{"formula": "InGaN2", "sg": "R-3m", "xc": "PBE+D4", "min. optical phonon freq. at Γ (imag. as negative) [1/cm]": 127.8}